Q: What does the study of a defect (r²SCAN+rVV10, against HSE06's band edges) give for Ca on Sb's site in Sb16Se21S3 (P-1)?
A: The defect formation energy at mid-gap under the most favorable growth conditions is 0.38 eV.